First-principles data

Task: estimate the HSE result for the H–Cl complex (H<sub>i</sub>–Cl<sub>O</sub>) in corundum (Al<sub>2</sub>O<sub>3</sub>) (charge +1, spin 1/2, about C1 symmetry, nucleus: Al with 5 O at 1.78 to 2.04 Å, 1 H at 1.83 Å and 1 Cl at 2.26 Å, 1.83 Å from the atom with the most spin) (remark: this charge is never the stable one).
Answer: e²qQ/h of ²⁷Al -4.56 MHz, electric field gradient asymmetry parameter 0.84, spin-up minus spin-down electron count in the atom's Voronoi cell 0.010 electrons, integrated s spin density inside the atomic PAW sphere -0.003 electrons, spin-up minus spin-down p occupation in the atom's PAW sphere 0.005 electrons and d-orbital spin population in the atom's PAW sphere 0.011 electrons

Task: estimate the HSE result for the C interstitial in w-AlN (charge 0, spin 1, about Cs symmetry, nucleus: Al with 4 N at 1.87 to 1.90 Å, 4.59 Å from the atom with the most spin, mean of 2 alike) (remark: the ground state is unsure).
Answer: e²qQ/h of ²⁷Al 2.42 MHz, electric field gradient asymmetry parameter 0.68, spin-up minus spin-down electron count in the atom's Voronoi cell 0.004 electrons, integrated s spin density inside the atomic PAW sphere 0.001 electrons and spin-up minus spin-down p occupation in the atom's PAW sphere 0.002 electrons